Simulation summary

LiAgV2Cl6 (R3)
functional: r2SCAN+U
volume: 21.1 Å³ per atom